[GGA-PBE] Y2PtZn (space group P4/mmm), under biaxial strain of +1% in the (001) plane, other dimensions fixed: near-Fermi-level density of states (DOS, window half-width ≈ 0.2 eV) = 0.595 states/eV per atom, average Fermi velocity = 4.674 10⁵ m/s, E_strain = 2.359 meV atom⁻¹, mean in-plane stress σ_∥ (positive = tensile) = 1.903 GPa
[GGA-PBE] Hf2Zr2TiN5 (space group R-3m): near-Fermi-level density of states (DOS, window half-width ≈ 0.2 eV) = 0.367 states/eV per atom
[GGA-PBEsol] MnPdPtCo (space group P4mm): near-Fermi-level density of states (DOS, window half-width ≈ 0.2 eV) = 1.378 states/eV per atom, average Fermi velocity = 2.323 10⁵ m/s, spin polarisation in the vicinity of the Fermi level = -14.35 %, maximum local spin moment = 3.156 Bohr magnetons
[LDA] HfSiGe2 (space group Pm) (remark: doubtful): near-Fermi-level density of states (DOS, window half-width ≈ 0.2 eV) = 0.656 states/eV per atom, average Fermi velocity = 3.787 10⁵ m/s